Calculated properties

[DFT-LDA] AgSnMnTe3, (001) slab, approximately 9 Å thick, indexed in the ordered unit cell, with Se on the outermost Te sites: largest spin moment on one atom = 4.204 μB
[r2SCAN meta-GGA] MgNi4O8 (space group R-3m, rhombohedral): largest spin moment on one atom = 1.671 μB
[GGA-PBEsol] TiMnPtAl(1 1 0) slab (space group F-43m, cubic), 8.5-Å-thick slab: largest spin moment on one atom = 3.361 μB
[HSE06 hybrid DFT] Ag4Fe2Sn2Se7S (space group Pm, monoclinic) (remark: not the ground state): largest spin moment on one atom = 3.459 μB